Computed values

1. RbLaSe₂ in R3̄m, neutral lanthanum vacancy (VLa), lanthanum-rich environment: r2SCAN+rVV10 formation enthalpy 9.3 eV
2. Mg2Pd3Sb in P-3m1, neutral Sb vacancy, Sb-rich: DFT-r2SCAN formation enthalpy 2.1 eV
3. Cs₂NbF₆ in P3̄m1, neutral niobium vacancy (VNb), niobium-rich environment: DFT-r2SCAN formation enthalpy 4.1 eV
4. BaPd₃S₄ in Pm3̄n, neutral palladium vacancy (VPd), palladium-rich environment: r2SCAN+rVV10 formation enthalpy 2.3 eV
5. La3AgSnSe7 in P63, neutral La vacancy, La-rich: r2SCAN+rVV10 formation enthalpy 8.8 eV
6. AgCu₃In₄Te₈ in P1, neutral silver vacancy (VAg), silver-rich environment: r2SCAN+rVV10 formation enthalpy 0.2 eV
7. LiAsSe2 in Cc, neutral Se vacancy, Se-rich: DFT-r2SCAN formation enthalpy 1.1 eV
8. Cu2SnSe2S in Cmc21, neutral Se vacancy, Se-rich: DFT-r2SCAN formation enthalpy 1.3 eV
9. YNiRuGe₂ in I4̄m2, neutral ruthenium vacancy (VRu), ruthenium-rich environment: DFT-r2SCAN formation enthalpy 0.4 eV
10. Sc₅BSe₄ in I4/m, neutral selenium vacancy (VSe), selenium-rich environment: DFT-r2SCAN formation enthalpy 4.4 eV
11. wadeite (K₂ZrSi₃O₉), neutral oxygen vacancy (VO), oxygen-rich environment: DFT-HSE06 formation enthalpy 5.7 eV
12. ScInTe₂ in R3̄m, neutral indium vacancy (VIn), indium-rich environment: DFT-r2SCAN formation enthalpy -0.3 eV
13. Y₂GaS in Cmcm, neutral gallium vacancy (VGa), gallium-rich environment: DFT-r2SCAN formation enthalpy 2.3 eV
14. calcium ferrite-type NaRh₂O₄, neutral oxygen vacancy (VO), oxygen-rich environment: DFT-r2SCAN formation enthalpy 2.8 eV
15. Ca2Pt3Sn5 in Pnma, neutral Ca vacancy, Ca-rich: DFT-r2SCAN formation enthalpy 2.2 eV
16. ScInS₃ in Cmc2₁, neutral sulfur vacancy (VS), sulfur-rich environment: HSE06+D3 formation enthalpy 2.1 eV